First-principles data

Compound	Case	Method	Remark	Solute segregation energy with respect to the most stable solute site in bulk Ru (negative for attraction) [eV]
interstitial O at the asymmetric 86° grain boundary (8 -9 1 5)/(4 -3 -1 -15) in hcp Ru	site ranked 27 of 143 from the most stable by a learned potential, 0.97 solute atoms per nm²	RPBE	not checked against measurements	-1.64